Calculated properties

YNi2 in Fd-3m, #227 by GGA-PBEsol → lowest zone-centre optic mode frequency (negative when imaginary) 131.4 1/cm